{"formula": "aqueous equilibrium C6H7NO6²⁻ ⇌ C6H6NO6³⁻ + H⁺", "case": "ligand, in any protonation state: nitrilotriacetate", "xc": "PBE0-D3(BJ)/SMD//B3LYP-D4 with no outer waters and a literature proton hydration energy", "remark": "the same calculation in ωB97M-V/SMD missed its lab check; the method's mean absolute error on like measurements is 3.8 log units", "dissociation constant (pKa, 25 °C)": 18.0}
{"formula": "acid dissociation C10H15N2O8⁻ ⇌ C10H14N2O8²⁻ + H⁺ in aqueous solution", "case": "ligand, in any protonation state: ethylenediaminetetraacetate", "xc": "LC-ωPBE-D3(BJ)/SMD//B3LYP-D4 with no outer waters and a literature proton hydration energy", "remark": "the same calculation in ωB97M-V/SMD missed its lab check; the method's mean absolute error on like measurements is 3.8 log units", "dissociation constant (pKa, 25 °C)": 5.3}
{"formula": "ionization of the monoanion [TaF2(OH)4]⁻ to the dianion [TaOF2(OH)3]²⁻ and H⁺ in aqueous media", "xc": "ωB97M-V/C-PCM//B3LYP-D4 with no outer waters and a literature proton hydration energy", "remark": "the same calculation in ωB97M-V/SMD missed its lab check", "dissociation constant (pKa, 25 °C)": 12.9}
{"formula": "the aqueous equilibrium [CuO(H2O)4]⁺ ⇌ [Cu(OH)3(H2O)] + H2O + H⁺", "xc": "r²SCAN-D4/SMD//B3LYP-D4 with 12 explicit outer waters", "remark": "the same calculation in ωB97M-V/SMD missed its lab check; the method's mean absolute error on like measurements is 2.6 log units", "dissociation constant (pKa, 25 °C)": -6.8}
{"formula": "ionization of [Cd(NH2OH)(H2O)5]²⁺ in water to H⁺ and the conjugate base [Cd(NH2OH)(OH)(H2O)4]⁺", "case": "ligand, in any protonation state: hydroxylamine", "xc": "r²SCAN-D4/SMD//B3LYP-D4 with no outer waters and a literature proton hydration energy", "remark": "the same calculation in ωB97M-V/SMD missed its lab check; the method's mean absolute error on like measurements is 4.0 log units", "dissociation constant (pKa, 25 °C)": 6.6}
{"formula": "aqueous-phase conversion of [Co(CH2N5)(H2O)5]⁺ to [Co(CH2N5)(OH)(H2O)3] with release of H2O and H⁺", "case": "ligand, in any protonation state: 5-aminotetrazolate", "xc": "r²SCAN-D4/SMD//B3LYP-D4 with no outer waters and a literature proton hydration energy", "remark": "the same calculation in ωB97M-V/SMD missed its lab check; the method's mean absolute error on like measurements is 4.0 log units", "dissociation constant (pKa, 25 °C)": 9.1}
{"formula": "the aqueous equilibrium [Hf(C2H5NO2)(OH)4(H2O)] ⇌ [Hf(C2H4NO2)(OH)4]⁻ + H2O + H⁺", "case": "ligand, in any protonation state: glycinate", "xc": "LC-ωPBE-D3(BJ)/SMD//B3LYP-D4 with no outer waters and a literature proton hydration energy", "remark": "the same calculation in ωB97M-V/SMD missed its lab check; the method's mean absolute error on like measurements is 4.1 log units", "dissociation constant (pKa, 25 °C)": 5.2}
{"formula": "deprotonation of [SnCl(OH)3(H2O)2] to [SnCl(OH)4(H2O)]⁻ and H⁺ in aqueous solution", "xc": "ωB97M-V/SMD//B3LYP-D4 with no outer waters and a literature proton hydration energy", "remark": "this method missed its lab check; the method's mean absolute error on like measurements is 4.1 log units", "dissociation constant (pKa, 25 °C)": 3.3, "ΔG°_rxn(25 °C) [kJ mol⁻¹]": 18.8}
{"formula": "the aqueous equilibrium [Cu(C5H7O2)(H2O)4]⁺ ⇌ [Cu(C5H7O2)(OH)(H2O)2] + H2O + H⁺", "case": "ligand, in any protonation state: acetylacetonate", "xc": "PBE0-D3(BJ)/SMD//B3LYP-D4 with no outer waters and a literature proton hydration energy", "remark": "the same calculation in ωB97M-V/SMD missed its lab check; the method's mean absolute error on like measurements is 4.1 log units", "dissociation constant (pKa, 25 °C)": 9.5}
{"formula": "ionization of [Ru(NH3)5(H2O)]²⁺ in water to H⁺ and the conjugate base [Ru(NH3)5(OH)]⁺", "xc": "PBE0-D3(BJ)/SMD//B3LYP-D4 with 12 explicit outer waters", "remark": "the same calculation in ωB97M-V/SMD missed its lab check; the method's mean absolute error on like measurements is 2.2 log units", "dissociation constant (pKa, 25 °C)": 7.5}
{"formula": "aqueous equilibrium [Cu(OH)3(H2O)2]⁻ ⇌ [Cu(OH)4]²⁻ + H2O + H⁺", "xc": "ωB97M-V/SMD//B3LYP-D4 with 12 explicit outer waters", "remark": "this method missed its lab check; the method's mean absolute error on like measurements is 1.6 log units", "dissociation constant (pKa, 25 °C)": 12.3, "ΔG°_rxn(25 °C) [kJ mol⁻¹]": 70.3}
{"formula": "ionization of [Ru(NH3)(H2O)5]²⁺ in water to H⁺ and the conjugate base [Ru(NH3)(OH)(H2O)4]⁺", "xc": "r²SCAN-D4/SMD//B3LYP-D4 with no outer waters and a literature proton hydration energy", "remark": "the same calculation in ωB97M-V/SMD missed its lab check; the method's mean absolute error on like measurements is 4.0 log units", "dissociation constant (pKa, 25 °C)": 10.3}
{"formula": "the aqueous equilibrium [Au(H2O)4]³⁺ ⇌ [Au(OH)(H2O)3]²⁺ + H⁺", "xc": "r²SCAN-D4/SMD//B3LYP-D4 with no outer waters and a literature proton hydration energy", "remark": "the same calculation in ωB97M-V/SMD missed its lab check; the method's mean absolute error on like measurements is 4.0 log units", "dissociation constant (pKa, 25 °C)": -19.2}
{"formula": "the aqueous equilibrium [SbCl(OH)2] + H2O ⇌ [SbCl(OH)3]⁻ + H⁺", "xc": "r²SCAN-D4/SMD//B3LYP-D4 with 12 explicit outer waters", "remark": "the same calculation in ωB97M-V/SMD missed its lab check; the method's mean absolute error on like measurements is 2.6 log units", "dissociation constant (pKa, 25 °C)": 1.0}
{"formula": "the aqueous equilibrium [Ni(C2H8N2)(H2O)4]²⁺ ⇌ [Ni(C2H8N2)(OH)(H2O)3]⁺ + H⁺", "case": "ligand, in any protonation state: ethylenediamine", "xc": "ωB97M-V/C-PCM//B3LYP-D4 with no outer waters and a literature proton hydration energy", "remark": "the same calculation in ωB97M-V/SMD missed its lab check", "dissociation constant (pKa, 25 °C)": 10.2}
{"formula": "reaction [Ge(OH)4] + H2O ⇌ [Ge(OH)5]⁻ + H⁺ in aqueous solution", "xc": "ωB97M-V/SMD//B3LYP-D4 with 12 explicit outer waters plus a DLPNO-CCSD(T) correction found without them", "remark": "the same calculation in ωB97M-V/SMD missed its lab check; the method's mean absolute error on like measurements is 1.9 log units", "dissociation constant (pKa, 25 °C)": 10.8}
{"formula": "the aqueous equilibrium C7H6O2 ⇌ C7H5O2⁻ + H⁺", "case": "ligand, in any protonation state: benzoate", "xc": "r²SCAN-D4/SMD//B3LYP-D4 with 12 explicit outer waters", "remark": "the method's mean absolute error on like measurements is 2.0 log units", "dissociation constant (pKa, 25 °C)": 2.5}
{"formula": "ionization of [Fe(H3SiO4)(H2O)5]²⁺ in water to H⁺ and the conjugate base [Fe(H3SiO4)(OH)(H2O)4]⁺", "case": "ligand, in any protonation state: silicate", "xc": "ωB97M-V/SMD//B3LYP-D4 with 12 explicit outer waters", "remark": "this method missed its lab check; the method's mean absolute error on like measurements is 1.6 log units", "dissociation constant (pKa, 25 °C)": 5.1, "ΔG°_rxn(25 °C) [kJ mol⁻¹]": 29.2}
{"formula": "the aqueous equilibrium [Rh(OH)(H2O)5]²⁺ ⇌ [Rh(OH)2(H2O)4]⁺ + H⁺", "xc": "ωB97M-V/SMD//B3LYP-D4 with 12 explicit outer waters", "remark": "this method missed its lab check; the method's mean absolute error on like measurements is 1.6 log units", "dissociation constant (pKa, 25 °C)": 4.7, "ΔG°_rxn(25 °C) [kJ mol⁻¹]": 27.0}
{"formula": "ionization of the monoanion [TeOF3(OH)2]⁻ to the dianion [TeO2F3(OH)]²⁻ and H⁺ in aqueous media", "xc": "PBE0-D3(BJ)/SMD//B3LYP-D4 with 12 explicit outer waters", "remark": "the same calculation in ωB97M-V/SMD missed its lab check; the method's mean absolute error on like measurements is 2.2 log units", "dissociation constant (pKa, 25 °C)": 5.5}
{"formula": "acid dissociation [Al(C2H5NO2)(OH)(H2O)4]²⁺ ⇌ [Al(C2H4NO2)(OH)(H2O)3]⁺ + H2O + H⁺ in water", "case": "ligand, in any protonation state: glycinate", "xc": "r²SCAN-D4/SMD//B3LYP-D4 with no outer waters and a literature proton hydration energy", "remark": "the same calculation in ωB97M-V/SMD missed its lab check; the method's mean absolute error on like measurements is 4.0 log units", "dissociation constant (pKa, 25 °C)": 1.2}
{"formula": "[Ge(C6H4O2)(OH)3]⁻ + H2O = [Ge(C6H4O2)(OH)4]²⁻ + H⁺ (aqueous)", "case": "ligand, in any protonation state: catecholate", "xc": "r²SCAN-D4/SMD//B3LYP-D4 with no outer waters and a literature proton hydration energy", "remark": "the same calculation in ωB97M-V/SMD missed its lab check; the method's mean absolute error on like measurements is 4.0 log units", "dissociation constant (pKa, 25 °C)": 15.1}
{"formula": "the aqueous equilibrium [Au(OH)2(H2O)2]⁺ ⇌ [Au(OH)3(H2O)] + H⁺", "xc": "r²SCAN-D4/SMD//B3LYP-D4 with no outer waters and a literature proton hydration energy", "remark": "the same calculation in ωB97M-V/SMD missed its lab check; the method's mean absolute error on like measurements is 4.0 log units", "dissociation constant (pKa, 25 °C)": -2.7}
{"formula": "acid dissociation [Zn(H2PO4)(H2O)5]⁺ ⇌ [Zn(HPO4)(H2O)5] + H⁺ in water", "case": "ligand, in any protonation state: phosphate", "xc": "DLPNO-CCSD(T)/CBS//B3LYP-D4 plus ωB97M-V/SMD solvation with no outer waters and a literature proton hydration energy", "remark": "the same calculation in ωB97M-V/SMD missed its lab check; the method's mean absolute error on like measurements is 4.4 log units", "dissociation constant (pKa, 25 °C)": 5.5}
{"formula": "the aqueous equilibrium [Ce(C3H2O4)(H2O)8]⁺ ⇌ [Ce(C3H2O4)(OH)(H2O)6] + H2O + H⁺", "case": "ligand, in any protonation state: malonate", "xc": "ωB97M-V/C-PCM//B3LYP-D4 with no outer waters and a literature proton hydration energy", "remark": "the same calculation in ωB97M-V/SMD missed its lab check", "dissociation constant (pKa, 25 °C)": 8.8}
{"formula": "the aqueous equilibrium [Zn(NH2OH)(H2O)5]²⁺ ⇌ [Zn(NH2OH)(OH)(H2O)4]⁺ + H⁺", "case": "ligand, in any protonation state: hydroxylamine", "xc": "ωB97M-V/SMD//B3LYP-D4 with no outer waters and a literature proton hydration energy", "remark": "this method missed its lab check; the method's mean absolute error on like measurements is 4.1 log units; a structure keeps a stray imaginary mode", "dissociation constant (pKa, 25 °C)": 5.6, "ΔG°_rxn(25 °C) [kJ mol⁻¹]": 31.7}
{"formula": "ionization of [Ga(CH3N5)(OH)(H2O)4]²⁺ in water to H⁺ and the conjugate base [Ga(CH3N5)(OH)2(H2O)3]⁺", "case": "ligand, in any protonation state: 5-aminotetrazolate", "xc": "PBE0-D3(BJ)/SMD//B3LYP-D4 with no outer waters and a literature proton hydration energy", "remark": "the same calculation in ωB97M-V/SMD missed its lab check; the method's mean absolute error on like measurements is 4.1 log units", "dissociation constant (pKa, 25 °C)": 3.8}
{"formula": "the aqueous equilibrium [Mn(NO3)(H2O)5]⁺ ⇌ [Mn(NO3)(OH)(H2O)4] + H⁺", "case": "ligand, in any protonation state: nitrate", "xc": "ωB97M-V/SMD//B3LYP-D4 with 12 explicit outer waters", "remark": "this method missed its lab check; the method's mean absolute error on like measurements is 1.6 log units", "dissociation constant (pKa, 25 °C)": 8.1, "ΔG°_rxn(25 °C) [kJ mol⁻¹]": 46.5}
{"formula": "the aqueous equilibrium [In(C2H7NO)(H2O)4]³⁺ ⇌ [In(C2H7NO)(OH)(H2O)3]²⁺ + H⁺", "case": "ligand, in any protonation state: ethanolamine", "xc": "r²SCAN-D4/SMD//B3LYP-D4 with 12 explicit outer waters", "remark": "the same calculation in ωB97M-V/SMD missed its lab check; the method's mean absolute error on like measurements is 2.6 log units; a structure keeps a stray imaginary mode; a species may have a lower form", "dissociation constant (pKa, 25 °C)": 1.3}
{"formula": "formation of [Pb(C2H2N3)(H2O)3]⁺(aq) from [Pb(C2H3N3)(H2O)5]²⁺(aq) with release of H⁺ and 2 H2O into solution", "case": "ligand, in any protonation state: 1,2,4-triazole", "xc": "LC-ωPBE-D3(BJ)/SMD//B3LYP-D4 with no outer waters and a literature proton hydration energy", "remark": "the same calculation in ωB97M-V/SMD missed its lab check; the method's mean absolute error on like measurements is 4.1 log units", "dissociation constant (pKa, 25 °C)": 5.0}
{"formula": "acid dissociation [VOF(OH)(H2O)3]⁺ ⇌ [VOF(OH)2] + 2 H2O + H⁺ in water", "xc": "DLPNO-CCSD(T)/CBS//B3LYP-D4 plus ωB97M-V/SMD solvation with no outer waters and a literature proton hydration energy", "remark": "the same calculation in ωB97M-V/SMD missed its lab check; the method's mean absolute error on like measurements is 4.4 log units; a large T1 diagnostic", "dissociation constant (pKa, 25 °C)": -6.6}
{"formula": "ionization of the monoanion [WO(O2)2(OH)(H2O)]⁻ to the dianion [WO(O2)2(OH)2]²⁻ and H⁺ in aqueous media", "case": "ligand, in any protonation state: peroxide", "xc": "ωB97M-V/C-PCM//B3LYP-D4 with no outer waters and a literature proton hydration energy", "remark": "the same calculation in ωB97M-V/SMD missed its lab check", "dissociation constant (pKa, 25 °C)": 15.1}